Within DD-PBE0 on HSE06 geometries, a chromium-for-lanthanum substitution in hexagonal lanthanum oxide (space group P-3m1) (charge 0, spin 3/2, about Cs symmetry, nucleus: La with 7 O at 2.37 to 2.77 Å, 3.89 Å from the atom with the most spin, mean of 2 alike) (remark: hardly checked against measurements for such a metal; the isotropic part lacks core polarization) is found to have an isotropic ¹³⁹La hyperfine coupling a of -1.31 MHz and an axial ¹³⁹La hyperfine coupling b (A∥ = a + 2b) of 0.19 MHz.